Simulation summary

LDA run on NbVC2 (P-6, no. 174) finished: density of states within about 0.4 eV of the Fermi level = 0.535 states/eV per atom